DFT results

crystal; symmetry; case; method; remark; result
inverse spinel magnesium gallate; Imma; hole-type charge carriers; r2SCAN+SOC; -; "thermoelectric power at room temperature and a carrier density of 1e+18 cm⁻³ 673 μV/K; thermoelectric power at room temperature and a carrier density of 1e+19 cm⁻³ 475 μV/K; thermoelectric power at room temperature and a carrier density of 1e+20 cm⁻³ 281 μV/K; thermoelectric power at room temperature and a carrier density of 1e+21 cm⁻³ 120 μV/K"
ReTeS; F-43m; electron transport; r2SCAN+SOC; The undoped crystal's own electrons and holes change the coefficient by 10 μV/K or more up to 10¹⁹ per cm³ at 300 K, up to 10²⁰ at 600 K and up to 10²¹ at 900 K, and the second set's often at heavier doping and lower temperature too. Those values, of which some even have their sign reversed, hang on the gap, and on giving electrons and holes the same relaxation time. r2SCAN usually makes a gap too narrow. HSE06 gives these bands a gap of 0.43 eV; "thermoelectric power at room temperature and a carrier density of 1e+18 cm⁻³ -58 μV/K; thermoelectric power at room temperature and a carrier density of 1e+19 cm⁻³ -262 μV/K; thermoelectric power at room temperature and a carrier density of 1e+20 cm⁻³ -121 μV/K; thermoelectric power at room temperature and a carrier density of 1e+21 cm⁻³ -55 μV/K"
BiTeSe; C2/m; hole-type charge carriers; HSE06+SOC; -; "thermoelectric power at room temperature and a carrier density of 1e+18 cm⁻³ 407 μV/K; thermoelectric power at room temperature and a carrier density of 1e+19 cm⁻³ 236 μV/K; thermoelectric power at room temperature and a carrier density of 1e+20 cm⁻³ 112 μV/K; thermoelectric power at room temperature and a carrier density of 1e+21 cm⁻³ 38 μV/K"
Ba₃BN₃; P4/mmm; hole-type charge carriers; r2SCAN+SOC; The undoped crystal's own electrons and holes change the coefficient by 10 μV/K or more up to 10¹⁸ per cm³ at 600 K and up to 10¹⁹ at 900 K, and the second set's often at heavier doping and lower temperature too. Those values hang on the gap, and on giving electrons and holes the same relaxation time. r2SCAN usually makes a gap too narrow. HSE06 gives these bands a gap of 1.31 eV; "thermoelectric power at room temperature and a carrier density of 1e+18 cm⁻³ 561 μV/K; thermoelectric power at room temperature and a carrier density of 1e+19 cm⁻³ 366 μV/K; thermoelectric power at room temperature and a carrier density of 1e+20 cm⁻³ 193 μV/K; thermoelectric power at room temperature and a carrier density of 1e+21 cm⁻³ 88 μV/K"
TiCoP; Pnma; electrons; HSE06+SOC; -; "thermoelectric power at room temperature and a carrier density of 1e+18 cm⁻³ -10 μV/K; thermoelectric power at room temperature and a carrier density of 1e+19 cm⁻³ -10 μV/K; thermoelectric power at room temperature and a carrier density of 1e+20 cm⁻³ -15 μV/K; thermoelectric power at room temperature and a carrier density of 1e+21 cm⁻³ -30 μV/K"
silver arsenate; R3c; electron transport; r2SCAN+SOC; The undoped crystal's own electrons and holes change the coefficient by 10 μV/K or more up to 10¹⁹ per cm³ at 600 K and up to 10¹⁹ at 900 K, and the second set's often at heavier doping and lower temperature too. Those values hang on the gap, and on giving electrons and holes the same relaxation time. r2SCAN usually makes a gap too narrow. HSE06 gives these bands a gap of 1.40 eV; "thermoelectric power at room temperature and a carrier density of 1e+18 cm⁻³ -389 μV/K; thermoelectric power at room temperature and a carrier density of 1e+19 cm⁻³ -199 μV/K; thermoelectric power at room temperature and a carrier density of 1e+20 cm⁻³ -60 μV/K"
Ba₂TiOF₆; Cc; hole-type charge carriers; r2SCAN+SOC; -; "thermoelectric power at room temperature and a carrier density of 1e+18 cm⁻³ 692 μV/K; thermoelectric power at room temperature and a carrier density of 1e+19 cm⁻³ 493 μV/K; thermoelectric power at room temperature and a carrier density of 1e+20 cm⁻³ 293 μV/K; thermoelectric power at room temperature and a carrier density of 1e+21 cm⁻³ 80 μV/K"
BaSrZrSnO₆; F-43m; hole-type charge carriers; HSE06+SOC; -; "thermoelectric power at room temperature and a carrier density of 1e+18 cm⁻³ 726 μV/K; thermoelectric power at room temperature and a carrier density of 1e+19 cm⁻³ 528 μV/K; thermoelectric power at room temperature and a carrier density of 1e+20 cm⁻³ 332 μV/K; thermoelectric power at room temperature and a carrier density of 1e+21 cm⁻³ 150 μV/K"
GeAsTe₃; P-31m; hole-type charge carriers; HSE06+SOC; -; "thermoelectric power at room temperature and a carrier density of 1e+18 cm⁻³ 540 μV/K; thermoelectric power at room temperature and a carrier density of 1e+19 cm⁻³ 343 μV/K; thermoelectric power at room temperature and a carrier density of 1e+20 cm⁻³ 153 μV/K; thermoelectric power at room temperature and a carrier density of 1e+21 cm⁻³ 30 μV/K"
Zn₂Ni₃O₈; C2/m; hole-type charge carriers; r2SCAN+U+SOC; The undoped crystal's own electrons and holes change the coefficient by 10 μV/K or more up to 10¹⁹ per cm³ at 900 K, and the second set's often at heavier doping and lower temperature too. Those values hang on the gap, and on giving electrons and holes the same relaxation time. HSE06 gives these bands a gap of 2.32 eV; "thermoelectric power at room temperature and a carrier density of 1e+18 cm⁻³ 700 μV/K; thermoelectric power at room temperature and a carrier density of 1e+19 cm⁻³ 502 μV/K; thermoelectric power at room temperature and a carrier density of 1e+20 cm⁻³ 305 μV/K; thermoelectric power at room temperature and a carrier density of 1e+21 cm⁻³ 118 μV/K"
barium carbide; C2/c; electron transport; HSE06+SOC; -; "thermoelectric power at room temperature and a carrier density of 1e+18 cm⁻³ -432 μV/K; thermoelectric power at room temperature and a carrier density of 1e+19 cm⁻³ -239 μV/K; thermoelectric power at room temperature and a carrier density of 1e+20 cm⁻³ -83 μV/K"
Sr₃CaO₄; Cmmm; electron transport; HSE06+SOC; -; "thermoelectric power at room temperature and a carrier density of 1e+18 cm⁻³ -494 μV/K; thermoelectric power at room temperature and a carrier density of 1e+19 cm⁻³ -302 μV/K; thermoelectric power at room temperature and a carrier density of 1e+20 cm⁻³ -138 μV/K; thermoelectric power at room temperature and a carrier density of 1e+21 cm⁻³ -37 μV/K"
PbFCl-type barium hydride chloride; -; electron transport; r2SCAN+SOC; -; "thermoelectric power at room temperature and a carrier density of 1e+18 cm⁻³ -420 μV/K; thermoelectric power at room temperature and a carrier density of 1e+19 cm⁻³ -228 μV/K; thermoelectric power at room temperature and a carrier density of 1e+20 cm⁻³ -77 μV/K"
Ga₂Ge₂O₇; C2/m; hole-type charge carriers; HSE06+SOC; -; "thermoelectric power at room temperature and a carrier density of 1e+18 cm⁻³ 692 μV/K; thermoelectric power at room temperature and a carrier density of 1e+19 cm⁻³ 495 μV/K; thermoelectric power at room temperature and a carrier density of 1e+20 cm⁻³ 303 μV/K; thermoelectric power at room temperature and a carrier density of 1e+21 cm⁻³ 151 μV/K"
gallium antimonate; Cmmm; hole-type charge carriers; HSE06+SOC; -; "thermoelectric power at room temperature and a carrier density of 1e+18 cm⁻³ 536 μV/K; thermoelectric power at room temperature and a carrier density of 1e+19 cm⁻³ 340 μV/K; thermoelectric power at room temperature and a carrier density of 1e+20 cm⁻³ 159 μV/K; thermoelectric power at room temperature and a carrier density of 1e+21 cm⁻³ 50 μV/K"
KNbF6; P42/mcm; electrons; HSE06+SOC; The electrons are so heavy that they may hop rather than move in bands, which the calculation assumes; "thermoelectric power at room temperature and a carrier density of 1e+18 cm⁻³ -853 μV/K; thermoelectric power at room temperature and a carrier density of 1e+19 cm⁻³ -654 μV/K; thermoelectric power at room temperature and a carrier density of 1e+20 cm⁻³ -456 μV/K; thermoelectric power at room temperature and a carrier density of 1e+21 cm⁻³ -255 μV/K"
potassium barium phosphate; Pnma; hole-type charge carriers; r2SCAN+SOC; The holes are so heavy that they may hop rather than move in bands, which the calculation assumes; "thermoelectric power at room temperature and a carrier density of 1e+18 cm⁻³ 770 μV/K; thermoelectric power at room temperature and a carrier density of 1e+19 cm⁻³ 572 μV/K; thermoelectric power at room temperature and a carrier density of 1e+20 cm⁻³ 374 μV/K; thermoelectric power at room temperature and a carrier density of 1e+21 cm⁻³ 182 μV/K"
BaBi₂F₈; C2/m; hole-type charge carriers; HSE06+SOC; -; "thermoelectric power at room temperature and a carrier density of 1e+18 cm⁻³ 614 μV/K; thermoelectric power at room temperature and a carrier density of 1e+19 cm⁻³ 417 μV/K; thermoelectric power at room temperature and a carrier density of 1e+20 cm⁻³ 226 μV/K; thermoelectric power at room temperature and a carrier density of 1e+21 cm⁻³ 69 μV/K"
KSb₂(PO₄)(SO₄)₂; P-1; hole-type charge carriers; HSE06+SOC; -; "thermoelectric power at room temperature and a carrier density of 1e+18 cm⁻³ 713 μV/K; thermoelectric power at room temperature and a carrier density of 1e+19 cm⁻³ 514 μV/K; thermoelectric power at room temperature and a carrier density of 1e+20 cm⁻³ 316 μV/K; thermoelectric power at room temperature and a carrier density of 1e+21 cm⁻³ 117 μV/K"
TaRuSb; F-43m; electrons; r2SCAN+SOC; The undoped crystal's own electrons and holes change the coefficient by 10 μV/K or more up to 10¹⁸ per cm³ at 900 K, and the second set's often at heavier doping and lower temperature too. Those values hang on the gap, and on giving electrons and holes the same relaxation time. HSE06 gives these bands a gap of 1.27 eV; "thermoelectric power at room temperature and a carrier density of 1e+18 cm⁻³ -449 μV/K; thermoelectric power at room temperature and a carrier density of 1e+19 cm⁻³ -256 μV/K; thermoelectric power at room temperature and a carrier density of 1e+20 cm⁻³ -95 μV/K; thermoelectric power at room temperature and a carrier density of 1e+21 cm⁻³ -38 μV/K"
Ca₂Zn₂P₃; C2/m; hole-type charge carriers; HSE06+SOC; -; "thermoelectric power at room temperature and a carrier density of 1e+18 cm⁻³ 489 μV/K; thermoelectric power at room temperature and a carrier density of 1e+19 cm⁻³ 293 μV/K; thermoelectric power at room temperature and a carrier density of 1e+20 cm⁻³ 112 μV/K; thermoelectric power at room temperature and a carrier density of 1e+21 cm⁻³ 11 μV/K"
SrLaAgSe₂S; Cmcm; electron transport; HSE06+SOC; -; "thermoelectric power at room temperature and a carrier density of 1e+18 cm⁻³ -452 μV/K; thermoelectric power at room temperature and a carrier density of 1e+19 cm⁻³ -258 μV/K; thermoelectric power at room temperature and a carrier density of 1e+20 cm⁻³ -101 μV/K; thermoelectric power at room temperature and a carrier density of 1e+21 cm⁻³ -29 μV/K"
Ca₃MgO₄; Cmmm; hole-type charge carriers; r2SCAN+SOC; -; "thermoelectric power at room temperature and a carrier density of 1e+18 cm⁻³ 640 μV/K; thermoelectric power at room temperature and a carrier density of 1e+19 cm⁻³ 443 μV/K; thermoelectric power at room temperature and a carrier density of 1e+20 cm⁻³ 255 μV/K; thermoelectric power at room temperature and a carrier density of 1e+21 cm⁻³ 106 μV/K"
SrGaAlTe₄; P4/nbm; hole-type charge carriers; HSE06+SOC; -; "thermoelectric power at room temperature and a carrier density of 1e+18 cm⁻³ 464 μV/K; thermoelectric power at room temperature and a carrier density of 1e+19 cm⁻³ 274 μV/K; thermoelectric power at room temperature and a carrier density of 1e+20 cm⁻³ 119 μV/K; thermoelectric power at room temperature and a carrier density of 1e+21 cm⁻³ 43 μV/K"